DFT results

With r2SCAN+rVV10 on rescaled r2SCAN geometries, we obtain for the bound O–vacancy pair, with the vacancy on the Nb site, in Al₃Nb (space group I4/mmm, No. 139) (relative to the defect-free crystal, O adjacent to 4 Al, H₂O as O source and H₂ as by-product, pure Nb as reservoir for the removed Nb) (remark: not checked against measurements) an energy of solution ΔE_sol (ZPE not included) of 1.68 eV and a solution energy including r2SCAN zero-point energy of 1.44 eV.